Calculated properties

* α-quartz O₂Si (space group P3₂21, trigonal), fluorine dopant on an oxygen site, Δμi = 0 for all elements, relative to the elemental phases: rev-vdW-DF2 with HSE06 band edges (remark: not checked against measurements) energy of defect formation with the Fermi level at the gap centre 1.26 eV, thermodynamically stable charge state at EF = E_VBM + Eg/2 1 e
* cubic O₃Y₂ (space group Ia-3, cubic), nitrogen dopant on an oxygen site, Δμi = 0 for all elements, relative to the elemental phases: DFT-HSE06 (remark: not checked against measurements) energy of defect formation with the Fermi level at the gap centre 5.38 eV, thermodynamically stable charge state at EF = E_VBM + Eg/2 -1 e, ΔEf(q = +3) with the Fermi energy at the VBM 1.05 eV, ΔEf(q = +2) with the Fermi energy at the VBM 2.23 eV, ΔEf(q = 0) with the Fermi energy at the VBM 5.77 eV, ΔEf(q = -1) with the Fermi energy at the VBM 8.20 eV
* wurtzite CdSe (space group P63mc), interstitial Ti, with the pure elements as reservoirs: rev-vdW-DF2 with HSE06 band edges (remark: a lower state may be missing; not checked against measurements) energy of defect formation with the Fermi level at the gap centre 0.28 eV, thermodynamically stable charge state at EF = E_VBM + Eg/2 2 e
* C-type O₃Sc₂, interstitial chromium atom, Δμi = 0 for all elements, relative to the elemental phases: DFT-HSE06 (remark: a lower state may be missing; a hybrid suits this metal reservoir poorly; not checked against measurements) energy of defect formation with the Fermi level at the gap centre 1.34 eV, thermodynamically stable charge state at EF = E_VBM + Eg/2 3 e, ΔEf(q = +4) with the Fermi energy at the VBM -7.48 eV, ΔEf(q = +3) with the Fermi energy at the VBM -7.23 eV, ΔEf(q = +2) with the Fermi energy at the VBM -3.90 eV, ΔEf(q = +1) with the Fermi energy at the VBM -0.17 eV
* ZrSiO4 (space group I41/amd), As on Zr's site, with the pure elements as reservoirs: r²SCAN with HSE06 band edges (remark: not checked against measurements) energy of defect formation with the Fermi level at the gap centre 9.89 eV, thermodynamically stable charge state at EF = E_VBM + Eg/2 -1 e
* polar orthorhombic O₂Zr, cadmium dopant on a zirconium site, Δμi = 0 for all elements, relative to the elemental phases: rev-vdW-DF2 with HSE06 band edges (remark: not checked against measurements) energy of defect formation with the Fermi level at the gap centre 7.37 eV, thermodynamically stable charge state at EF = E_VBM + Eg/2 -2 e
* Pb2ZrTiO6 (space group R3m), Sn on Pb's site, on the 3a site with 9 O neighbours at a mean 2.77 Å, with the pure elements as reservoirs: r²SCAN with HSE06 band edges (remark: not checked against measurements) energy of defect formation with the Fermi level at the gap centre 0.32 eV, thermodynamically stable charge state at EF = E_VBM + Eg/2 0.00 e
* triclinic ordered Hf₀.₅Zr₀.₅O₂ (space group P-1, triclinic), silicon dopant on a hafnium site, chemically ordered alloy, elemental reservoirs (Δμi = 0 for all species): r²SCAN with HSE06 band edges (remark: not checked against measurements) energy of defect formation with the Fermi level at the gap centre 4.80 eV, thermodynamically stable charge state at EF = E_VBM + Eg/2 0.00 e
* zinc blende AlP (space group F-43m, cubic), oxygen dopant on a phosphorus site, Δμi = 0 for all elements, relative to the elemental phases: DFT-HSE06 (remark: not checked against measurements) energy of defect formation with the Fermi level at the gap centre -1.49 eV, thermodynamically stable charge state at EF = E_VBM + Eg/2 1 e, ΔEf(q = +1) with the Fermi energy at the VBM -2.63 eV, ΔEf(q = 0) with the Fermi energy at the VBM -0.88 eV, ΔEf(q = -1) with the Fermi energy at the VBM 1.13 eV
* anatase O₂Ti (space group I4₁/amd, tetragonal), interstitial potassium atom, Δμi = 0 for all elements, relative to the elemental phases: DFT-HSE06 (remark: a lower state may be missing; not checked against measurements) energy of defect formation with the Fermi level at the gap centre 1.46 eV, thermodynamically stable charge state at EF = E_VBM + Eg/2 1 e, ΔEf(q = +1) with the Fermi energy at the VBM -0.38 eV
* rhombohedral FOY (space group R-3m, rhombohedral), carbon dopant on an yttrium site, Δμi = 0 for all elements, relative to the elemental phases: DFT-HSE06 (remark: a hybrid suits this metal reservoir poorly; not checked against measurements) energy of defect formation with the Fermi level at the gap centre 8.51 eV, thermodynamically stable charge state at EF = E_VBM + Eg/2 1 e, ΔEf(q = +1) with the Fermi energy at the VBM 5.20 eV, ΔEf(q = -1) with the Fermi energy at the VBM 14.41 eV, ΔEf(q = -3) with the Fermi energy at the VBM 25.07 eV
* orthorhombic Sb₂Se₃, germanium dopant on an antimony site, Wyckoff 4c, CN = 6 (Se), d_avg = 2.95 Å, μi = μi(elemental phase): rev-vdW-DF2 with HSE06 band edges (remark: not checked against measurements) energy of defect formation with the Fermi level at the gap centre 0.17 eV, thermodynamically stable charge state at EF = E_VBM + Eg/2 -1 e